{"formula": "lead titanium oxide Pb5TiO8", "sg": "Cccm, no. 66", "xc": "r2SCAN+rVV10", "average volume per atom [Å³/atom]": 17.1}